When the Si-Mo pair (Si_In–Mo_In) in bixbyite diindium trioxide [Ia3̄] (charge +2, spin 1, on the In site with 6 O at a mean 2.19 Å and the In site with 6 O at a mean 2.19 Å, about C1 symmetry) is calculated with DD-PBE0 on HSE06 geometries, the spin population summed over all In atoms is 0.06 electrons, the spin population summed over all Mo atoms is 1.60 electrons, the spin population summed over all O atoms is 0.34 electrons and the spin population summed over all Si atoms is 0.00 electrons.